Computed values

According to PBE, the (11-20) surface of Cd5STe4 (R3m) (9.2 Å film) has a surface energy per unit area of 0.2 J/m^2.
At the PBE+D3(BJ) level, the (11-20) surface of CdHgTe2 (P3m1) (6.9 Å film) (remark: doubtful: it includes the strain energy of another functional's geometry) shows a surface energy per unit area of 0.4 J/m^2.